crystal & symmetry & system & method & result \\
\hline
Sn3As2S6 & P-3 & (10-11) facet, film thickness 13.2 Å & HSE06 hybrid DFT & average distance from each atom to its closest neighbor 2.372 Å; distance between the top and bottom atomic planes of the slab 11.27 Å; closest atom–atom distance 2.193 Å \\
TiTaGe & I4/mmm & (001) facet, film thickness 7.1 Å & r2SCAN meta-GGA & average distance from each atom to its closest neighbor 2.687 Å; distance between the top and bottom atomic planes of the slab 4.471 Å; closest atom–atom distance 2.684 Å \\
Sr2Ir2CuSi3 & Amm2 & (010) facet, film thickness 6.3 Å & r2SCAN meta-GGA & average distance from each atom to its closest neighbor 2.559 Å; distance between the top and bottom atomic planes of the slab 4.671 Å; closest atom–atom distance 2.333 Å \\
CaSn4Se6 & - & (100) film, about 9 Å thick (on the ordered crystal's own axes), with S for the outermost Se & DFT (PBEsol) & average distance from each atom to its closest neighbor 2.768 Å; thickness between the outermost atoms 6.382 Å; substituent–host NN distance in the slab 2.726 Å \\
Rh5Zn4Si & P4/mmm & (101) facet, film thickness 5.8 Å & r2SCAN meta-GGA & average distance from each atom to its closest neighbor 2.464 Å; distance between the top and bottom atomic planes of the slab 5.554 Å; closest atom–atom distance 2.296 Å \\
RhPt4 & I4/m & (110) surface, 8.7 Å film & r2SCAN meta-GGA & average distance from each atom to its closest neighbor 2.669 Å; distance between the top and bottom atomic planes of the slab 7.513 Å; closest atom–atom distance 2.632 Å \\
MgGa2SiN4 & I-42m & (100) facet, film thickness 9.1 Å & r2SCAN meta-GGA & average distance from each atom to its closest neighbor 1.815 Å; distance between the top and bottom atomic planes of the slab 8.760 Å; closest atom–atom distance 1.699 Å \\
SrSn2Te3 & P-3m1 & (11-20) facet, film thickness 9.0 Å & HSE06 hybrid DFT & average distance from each atom to its closest neighbor 3.005 Å; distance between the top and bottom atomic planes of the slab 7.004 Å; closest atom–atom distance 2.944 Å \\
Cs4TlCl5 & I4 & (110) facet, film thickness 15.1 Å & HSE06 hybrid DFT & average distance from each atom to its closest neighbor 3.304 Å; distance between the top and bottom atomic planes of the slab 13.74 Å; closest atom–atom distance 3.094 Å \\
SrSiAs2 & I-42d & (110) facet, film thickness 7.5 Å & HSE06 hybrid DFT & average distance from each atom to its closest neighbor 2.475 Å; distance between the top and bottom atomic planes of the slab 6.454 Å; closest atom–atom distance 2.205 Å \\
Li3NdBi2 & P-3m1 & (10-10) facet, film thickness 4.0 Å & DFT (PBEsol) & average distance from each atom to its closest neighbor 2.854 Å; distance between the top and bottom atomic planes of the slab 3.215 Å; closest atom–atom distance 2.741 Å \\
Pt2Al & - & (100) film, about 11 Å thick, with Ir for the outermost Pt & DFT (PBEsol) & average distance from each atom to its closest neighbor 2.555 Å; thickness between the outermost atoms 9.868 Å; substituent–host NN distance in the slab 2.580 Å \\
Zr2PtGe & - & (010)-oriented film, ca. 8 Å thick, in the ordered crystal's own setting, outermost Pt sites occupied by Ag & DFT (PBEsol) & average distance from each atom to its closest neighbor 2.656 Å; thickness between the outermost atoms 6.195 Å; substituent–host NN distance in the slab 2.830 Å \\
YScFe2CGe2 & Cm & (010) facet, film thickness 5.8 Å & DFT (PBEsol) & average distance from each atom to its closest neighbor 2.088 Å; distance between the top and bottom atomic planes of the slab 4.105 Å; closest atom–atom distance 1.718 Å \\
La9Ga4 & I4/m & (101) facet, film thickness 14.0 Å & r2SCAN meta-GGA & average distance from each atom to its closest neighbor 3.081 Å; distance between the top and bottom atomic planes of the slab 12.93 Å; closest atom–atom distance 2.975 Å \\
SrNiGeN & P4/nmm & (100) facet, film thickness 7.5 Å & r2SCAN meta-GGA & average distance from each atom to its closest neighbor 2.101 Å; distance between the top and bottom atomic planes of the slab 6.000 Å; closest atom–atom distance 1.776 Å \\
Sc2RuZn2 & I4/mmm & (110) facet, film thickness 6.8 Å & r2SCAN meta-GGA & average distance from each atom to its closest neighbor 2.671 Å; distance between the top and bottom atomic planes of the slab 4.740 Å; closest atom–atom distance 2.607 Å \\
Ta2Mo3S10 & Cm & 2D sheet, layer count 1 & r2SCAN+D3(BJ) & average distance from each atom to its closest neighbor 2.417 Å; thickness between the outermost atoms 3.108 Å; length of lattice vector a 3.253 Å; unit-cell parameter b 28.15 Å \\
TiRh8 & I4/mmm & (110) facet, film thickness 11.4 Å & r2SCAN meta-GGA & average distance from each atom to its closest neighbor 2.636 Å; distance between the top and bottom atomic planes of the slab 9.348 Å; closest atom–atom distance 2.610 Å \\
ordered SnS0.5Se1.5 & Cm & 2D sheet, layer count 2 & HSE06+D3 & average distance from each atom to its closest neighbor 2.636 Å; thickness between the outermost atoms 9.511 Å; avg. interlayer spacing 6.350 Å \\
In2Te & C2/m & (001) facet, film thickness 12.6 Å & DFT (PBEsol) & average distance from each atom to its closest neighbor 3.006 Å; distance between the top and bottom atomic planes of the slab 10.11 Å; closest atom–atom distance 2.874 Å \\
Ni2CuAl2 & R3m & (11-20) facet, film thickness 6.7 Å & r2SCAN meta-GGA & average distance from each atom to its closest neighbor 2.404 Å; distance between the top and bottom atomic planes of the slab 5.635 Å; closest atom–atom distance 2.326 Å \\
RuAgCu2 & P3m1 & (11-20) facet, film thickness 6.6 Å & DFT (PBEsol) & average distance from each atom to its closest neighbor 2.471 Å; distance between the top and bottom atomic planes of the slab 5.766 Å; closest atom–atom distance 2.393 Å \\
MgZn2SSe2 & P3m1 & (11-20) facet, film thickness 6.0 Å & HSE06 hybrid DFT & average distance from each atom to its closest neighbor 2.377 Å; distance between the top and bottom atomic planes of the slab 4.497 Å; closest atom–atom distance 2.277 Å \\
β-RbCuC2 & - & (110) facet, film thickness 9.5 Å & HSE06 hybrid DFT & average distance from each atom to its closest neighbor 1.893 Å; distance between the top and bottom atomic planes of the slab 6.431 Å; closest atom–atom distance 1.242 Å \\
HgZn3S3Te & P3m1 & (11-20) surface, 4.0 Å film & HSE06 hybrid DFT & average distance from each atom to its closest neighbor 2.327 Å; distance between the top and bottom atomic planes of the slab 2.878 Å; closest atom–atom distance 2.260 Å \\
SrCaNb2O6 & I-42m & (100) surface, 11.2 Å film & r2SCAN meta-GGA & average distance from each atom to its closest neighbor 2.078 Å; distance between the top and bottom atomic planes of the slab 10.24 Å; closest atom–atom distance 1.881 Å \\
Hf3AuGa3 & C2/m & (100) surface, 9.6 Å film & r2SCAN meta-GGA & average distance from each atom to its closest neighbor 2.669 Å; distance between the top and bottom atomic planes of the slab 9.319 Å; closest atom–atom distance 2.525 Å \\
BaZn3Ga & I4mm & (100) facet, film thickness 4.5 Å & r2SCAN meta-GGA & average distance from each atom to its closest neighbor 2.653 Å; distance between the top and bottom atomic planes of the slab 2.628 Å; closest atom–atom distance 2.479 Å \\
GdPdTl & P-62m & (10-10) facet, film thickness 6.7 Å & DFT (PBEsol) & average distance from each atom to its closest neighbor 2.841 Å; distance between the top and bottom atomic planes of the slab 4.936 Å; closest atom–atom distance 2.776 Å \\
Sn2Mo2S5Se3 & Cm & sheet, 2 layers & HSE06+D3 & average distance from each atom to its closest neighbor 2.445 Å; thickness between the outermost atoms 10.53 Å; avg. interlayer spacing 6.417 Å \\
CoAuIn3 & P3m1 & (11-20) facet, film thickness 4.5 Å & r2SCAN meta-GGA & average distance from each atom to its closest neighbor 2.686 Å; distance between the top and bottom atomic planes of the slab 2.845 Å; closest atom–atom distance 2.623 Å \\